{"formula": "CsKHg2Cd4Te7", "sg": "Cmm2", "xc": "HSE06 hybrid DFT", "calculated smallest valence-to-conduction band separation at the same k-point [eV]": 1.70, "calculated Eg^SOC [eV]": 1.52, "ρ_calc [g/cc]": 5.67, "energy relative to competing phases [meV per atom]": 18}
{"formula": "In2GaAlSiTe4", "sg": "P1", "xc": "HSE06 hybrid DFT", "calculated smallest valence-to-conduction band separation at the same k-point [eV]": 1.92}